With r²SCAN+rVV10, we obtain for C8H16N2O3 (P-1) a shear modulus of 6.0 GPa, a Young's modulus of 16.0 GPa, a Poisson ratio of 0.34, a density of 1.37 g/cm³, a hydrostatic bulk modulus of 14.9 GPa and a universal anisotropy index of 4.2.